Simulation summary

[PBEsol] Co₂NF (space group P-4m2): elastic constant C33 = 332.2 GPa, elastic constant C44 = 5.12 GPa, Voigt-Reuss-Hill Poisson ratio ν_VRH = 0.427
[PBE+D3(BJ)] Sn2Si3C5 (space group R3m) (remark: doubtful: it includes the strain energy of another functional's geometry): E_form = 0.28 eV atom⁻¹
[PBEsol] Mg₂ZnO₃ (space group P-6m2): calculated electronic band gap = 1.76 eV
[PET-OMat-S (machine-learned potential)] Li₂SnWO₆ (space group R3): lowest zone-center optical phonon frequency (negative if imaginary) = 136.9 cm^-1
[bond-order (force field)] Cd2ZnTe3 (space group Imm2), -3% biaxial strain in the (010) plane (remark: without LO-TO splitting): ω_max(Γ) = 243 cm^-1
[EAM (force field)] tetrataenite (FeNi): lowest zone-center optical phonon frequency (negative if imaginary) = 199.9 cm^-1
[SCAN] AuSbSe₂ (space group P3m1) (remark: doubtful): electronic DOS in a window of about ±0.2 eV centered on the Fermi energy = 0.019 states/eV per atom
[PBEsol] Zn5SSe4 (space group R3m), +1% biaxial strain in the (0001) plane, other dimensions held: electron band mass = 0.10 m_e
[PET-OMAD-S (machine-learned potential)] TiHfCN (space group R3m): volume = 10.7 Å^3/atom
[PBE] tetragonal BaNi2As2 (space group I4/mmm): volume = 20.5 Å^3/atom
[SevenNet-l3i5 (machine-learned potential)] ordered Cd₀.₄Zn₀.₆Se₀.₄Te₀.₆ (space group Cm): bulk modulus = 44 GPa
[HSE06] Ga₅AlAs₆ (space group R3): calculated minimum direct band gap = 1.140 eV
[r2SCAN] cubic perovskite RbPbBr₃, using the CsPbBr₃ cell parameters: electron band mass = 0.23 m_e
[HSE06@PBE] GeSi2O6 (space group C222), at 4 GPa: calculated electronic band gap = 6.59 eV
[PBE+D3(BJ)] ScAgCl₄ (space group P2/m): bulk modulus = 17 GPa
[PBE] Ge5Si3 (space group P3m1), at 2 GPa: a = 3.950 Å, cell parameter along the c axis = 12.97 Å, density ρ = 4.237 g/cm³, avg. NN distance rNN = 2.412 Å, minimum first-shell coordination distance d_min of Ge = 2.398 Å, longest Ge bond length in the first coordination shell = 2.469 Å
[PBE] Sn₂GeC₂ (space group R3m): volume = 17.6 Å^3/atom
[PET-OMat-S (machine-learned potential)] ordered W₀.₅Mo₀.₅Se₀.₇₅Te₁.₂₅ (space group P3m1) (remark: doubtful: it includes the strain energy of another functional's geometry): E_form = -0.31 eV atom⁻¹
[MACE-MPA-0 (machine-learned potential)] CoAg (space group P-6m2), ε_biax = -1% in the (11-20) plane: volume = 14.6 Å^3/atom
[PBE+D3(BJ)] 1T-SnS₂, uniaxially strained by -3% along [11-20], zero transverse strain: avg. NN distance rNN = 2.558 Å, minimum first-shell coordination distance d_min of Sn = 2.558 Å, longest Sn bond length in the first coordination shell = 2.590 Å
[PBE+D3] AlB₅Sb₆ (space group P-62m): calculated electronic band gap = 0.00 eV
[LDA] ScAlN2 (space group P3m1) (remark: doubtful: it includes the strain energy of another functional's geometry): E_form = -1.83 eV atom⁻¹
[PBEsol] Na5NiSO2 (space group P4/mmm), +1% biaxial strain in the (100) plane: net magnetization = 0.11 Bohr magnetons per atom
[MACE-MPA-0 (machine-learned potential)] In₄Al₂P₃Sb₃ (space group P3m1), +1.5% [0001] uniaxial strain: volume = 29.3 Å^3/atom